Calculated properties

harmonic transition-state theory on rev-vdW-DF2 predicts that the reaction Ru(Me-amd)2(CO)2* + H* → Ru(Me-amd)(CO)2* + HMe-amd* on Ru(10-11) (HMe-amd: N,N'-dimethylacetamidine, Me-amd: N,N'-dimethylacetamidinate) (remark: this method missed its lab check on barriers; the saddle is only one stage's, and another may be higher; DFT didn't follow the whole path) has a log10 of the site-normalized forward rate constant in s⁻¹ at unit coverages, 200 °C of -5.3, a log10 of the site-normalized forward rate constant in s⁻¹ at unit coverages, 300 °C of -1.9, a log10 of the site-normalized forward rate constant in s⁻¹ at unit coverages, 400 °C of 0.4 and a base-10 logarithm of the per-site reverse rate constant in s⁻¹ at 300 °C and unit coverages of -7.5.
harmonic transition-state theory on RPBE//rev-vdW-DF2 gives the bond scission of adsorbed MoO(OH)I2 that gives MoO2I2* and H* on molybdenum (111) (remark: the barrier may be far too high, as the path may not begin at the reactant's lowest pose) a log10 of the forward rate coefficient in s⁻¹ at 200 °C of -3.9, a log10 of the forward rate coefficient in s⁻¹ at 300 °C of -1.0 and a log10 of the forward rate coefficient in s⁻¹ at 400 °C of 1.0.
harmonic transition-state theory on optB88-vdW//rev-vdW-DF2 predicts that the elementary step CH3NC(CH3)O* + O* → CH3C(O)NCH2* + OH* on Rh(111) (remark: the same calculation in rev-vdW-DF2 missed its lab check on barriers) has a log10 of the site-normalized forward rate constant in s⁻¹ at unit coverages, 200 °C of -2.0, a log10 of the site-normalized forward rate constant in s⁻¹ at unit coverages, 300 °C of 0.5, a log10 of the site-normalized forward rate constant in s⁻¹ at unit coverages, 400 °C of 2.3 and a base-10 logarithm of the per-site reverse rate constant in s⁻¹ at 300 °C and unit coverages of 2.4.
harmonic transition-state theory on optB88-vdW//rev-vdW-DF2 predicts that the reaction Ir(cyclo[CCH2CH2CHCHCH2CH2CH])(EtCp)* → Ir(EtCp)* + cyclo[CCH2CH2CHCHCH2CH2CH]* on Ir(211) (remark: the same calculation in rev-vdW-DF2 missed its lab check on barriers; the barrier may be far too high, as the path may not begin at the reactant's lowest pose; only an estimate, as no saddle converged) has a log10 of the forward rate coefficient in s⁻¹ at 200 °C of -5.6, a log10 of the forward rate coefficient in s⁻¹ at 300 °C of -1.9, a log10 of the forward rate coefficient in s⁻¹ at 400 °C of 0.7 and a base-10 logarithm of the per-site reverse rate constant in s⁻¹ at 300 °C and unit coverages of -6.5.